Calculated properties

complex of C_S and an adjacent in-plane V_S in a free-standing 2H-phase WS2 monolayer
functional: rev-vdW-DF2
remark: such values missed their lab check
transition level above valence band (0/-1): 1.11 eV
transition level below conduction band (0/-1): 0.75 eV
transition level relative to the vacuum level (0/-1): -4.82 eV
transition level above valence band (-1/-2): 2.17 eV
transition level below conduction band (-1/-2): -0.31 eV
transition level relative to the vacuum level (-1/-2): -3.76 eV